crystal, symmetry, system, theory, result
pyrite-type iron ditelluride(001), Pa-3, 15.4 Å thick film, r²SCAN, mean distance to the nearest neighbour 2.543 Å; distance between the film's outermost nuclei 14.15 Å; shortest distance between two atoms 2.465 Å
KCNS(010), Pbcm, 9.9 Å thick film, GGA-PBEsol, mean distance to the nearest neighbour 1.704 Å; distance between the film's outermost nuclei 8.721 Å; shortest distance between two atoms 1.186 Å
Ti-Co-Al compound TiCoAl, I4mm, "(100) face, 7.0 Å thick film", r²SCAN, mean distance to the nearest neighbour 2.379 Å; distance between the film's outermost nuclei 5.997 Å; shortest distance between two atoms 2.233 Å
MnBaP2S8(10-10), P-3, 10.0 Å thick film, r²SCAN, mean distance to the nearest neighbour 2.140 Å; distance between the film's outermost nuclei 9.521 Å; shortest distance between two atoms 1.939 Å
SrMnIrP2 (strontium manganese iridium phosphide), I-4m2, "(100) face, 5.9 Å thick film", GGA-PBEsol, mean distance to the nearest neighbour 2.451 Å; distance between the film's outermost nuclei 4.684 Å; shortest distance between two atoms 2.202 Å
Ni-Zn compound NiZn13, C2/m, "(110) face, 12.0 Å thick film", r²SCAN, mean distance to the nearest neighbour 2.534 Å; distance between the film's outermost nuclei 10.96 Å; shortest distance between two atoms 2.497 Å
KFeAs, P4/nmm, "(100) surface, 7.7 Å film", GGA-PBEsol, mean distance to the nearest neighbour 2.605 Å; distance between the film's outermost nuclei 6.600 Å; shortest distance between two atoms 2.256 Å
Zn5SSe2Te2(010), Cm, 8.2 Å thick film, HSE, mean distance to the nearest neighbour 2.416 Å; distance between the film's outermost nuclei 6.869 Å; shortest distance between two atoms 2.285 Å
Ti-Nb-Mo compound Ti4Nb2Mo, -, "(001)-oriented film, ~12 Å thick ({11-20} of the parent hexagonal lattice), outermost Nb replaced by Cr", GGA-PBEsol, mean distance to the nearest neighbour 2.476 Å; height between the outermost atoms 10.05 Å; distance from a replaced site to the nearest atom of the rest of the film 2.319 Å
Ti5Si (titanium silicide), R32, "(10-10) face, 4.3 Å thick film", r²SCAN, mean distance to the nearest neighbour 2.520 Å; distance between the film's outermost nuclei 3.208 Å; shortest distance between two atoms 2.373 Å
Ta-Nb compound Ta5Nb3, P4/mmm, "(110) face, 7.0 Å thick film", r²SCAN, mean distance to the nearest neighbour 2.778 Å; distance between the film's outermost nuclei 4.696 Å; shortest distance between two atoms 2.738 Å
Hf4S (hafnium sulfide), P2/c, "(001) face, 11.4 Å thick film", r²SCAN, mean distance to the nearest neighbour 2.509 Å; distance between the film's outermost nuclei 9.809 Å; shortest distance between two atoms 2.467 Å
K3LaBr6, R-3, "(11-20) surface, 12.4 Å film", HSE, mean distance to the nearest neighbour 3.010 Å; distance between the film's outermost nuclei 10.86 Å; shortest distance between two atoms 2.838 Å
Fe-Co compound Fe4Co5, I4/mmm, "(100) face, 8.4 Å thick film", r²SCAN, mean distance to the nearest neighbour 2.389 Å; distance between the film's outermost nuclei 6.983 Å; shortest distance between two atoms 2.345 Å
Pt-Ag compound Pt4Ag, I4/m, "(101) face, 9.9 Å thick film", r²SCAN, mean distance to the nearest neighbour 2.653 Å; distance between the film's outermost nuclei 8.740 Å; shortest distance between two atoms 2.599 Å
cadmium metagermanate(001), C2/c, 5.3 Å thick film, r²SCAN, mean distance to the nearest neighbour 1.824 Å; distance between the film's outermost nuclei 4.336 Å; shortest distance between two atoms 1.707 Å
Ti-V-Mo compound TiV2Mo, -, "(110)-oriented film, ~9 Å thick, outermost Ti replaced by Ta", GGA-PBEsol, mean distance to the nearest neighbour 2.543 Å; height between the outermost atoms 6.569 Å; distance from a replaced site to the nearest atom of the rest of the film 2.649 Å
Ta-Mn-Al compound TaMn4Al3, P4/mmm, "(110) face, 10.6 Å thick film", r²SCAN, mean distance to the nearest neighbour 2.595 Å; distance between the film's outermost nuclei 9.212 Å; shortest distance between two atoms 2.586 Å
CuSe2, P63/mmc, "(11-20) surface, 9.5 Å film", r²SCAN, mean distance to the nearest neighbour 2.373 Å; distance between the film's outermost nuclei 7.777 Å; shortest distance between two atoms 2.313 Å
YGaN2 (yttrium gallium nitride), P3m1, "(11-20) face, 7.0 Å thick film", HSE, mean distance to the nearest neighbour 1.967 Å; distance between the film's outermost nuclei 5.665 Å; shortest distance between two atoms 1.855 Å
CaCu2Si (calcium copper silicide), P63/mmc, "(10-10) face, 7.0 Å thick film", r²SCAN, mean distance to the nearest neighbour 2.480 Å; distance between the film's outermost nuclei 5.521 Å; shortest distance between two atoms 2.304 Å
Ti-Ir-Zn compound Ti3Ir2Zn3, P-62m, "(10-10) face, 18.1 Å thick film", r²SCAN, mean distance to the nearest neighbour 2.586 Å; distance between the film's outermost nuclei 16.40 Å; shortest distance between two atoms 2.452 Å
YCoSb2 (yttrium cobalt antimonide), P4/nmm, "(101) face, 7.8 Å thick film", r²SCAN, mean distance to the nearest neighbour 2.690 Å; distance between the film's outermost nuclei 7.238 Å; shortest distance between two atoms 2.454 Å
Ca-Cu-Al compound CaCuAl, I4/mmm, "(100) face, 4.3 Å thick film", GGA-PBEsol, mean distance to the nearest neighbour 2.574 Å; distance between the film's outermost nuclei 2.265 Å; shortest distance between two atoms 2.358 Å
calcium orthostannate(100), Pbam, 14.3 Å thick film, HSE, mean distance to the nearest neighbour 2.126 Å; distance between the film's outermost nuclei 13.73 Å; shortest distance between two atoms 1.965 Å
Mn2Fe, C2/c, "(001) surface, 7.8 Å film", r²SCAN, mean distance to the nearest neighbour 2.304 Å; distance between the film's outermost nuclei 5.761 Å; shortest distance between two atoms 2.292 Å
Hf2ZrC2N, P3m1, "(11-20) surface, 8.1 Å film", r²SCAN, mean distance to the nearest neighbour 2.203 Å; distance between the film's outermost nuclei 6.474 Å; shortest distance between two atoms 2.141 Å
Sc2InS (scandium indium sulfide), R-3m, "(11-20) face, 7.1 Å thick film", r²SCAN, mean distance to the nearest neighbour 2.624 Å; distance between the film's outermost nuclei 5.808 Å; shortest distance between two atoms 2.485 Å
TaMoSe4 (tantalum molybdenum selenide), Pmma, "2D form, 1L", r2SCAN+D3(BJ), mean distance to the nearest neighbour 2.553 Å; height between the outermost atoms 3.327 Å; lattice constant a 3.390 Å; lattice constant b 5.881 Å
BaPt2Sb2 (barium platinum antimonide), C2/m, "(110) face, 4.8 Å thick film", r²SCAN, mean distance to the nearest neighbour 2.740 Å; distance between the film's outermost nuclei 2.796 Å; shortest distance between two atoms 2.646 Å
Au-Cu-In compound AuCu3In, Imma, "(001) face, 12.7 Å thick film", r²SCAN, mean distance to the nearest neighbour 2.531 Å; distance between the film's outermost nuclei 11.07 Å; shortest distance between two atoms 2.426 Å
Ag-Zn-Ga compound Ag2Zn3Ga2, C2/m, "(100) face, 17.3 Å thick film", r²SCAN, mean distance to the nearest neighbour 2.673 Å; distance between the film's outermost nuclei 15.91 Å; shortest distance between two atoms 2.550 Å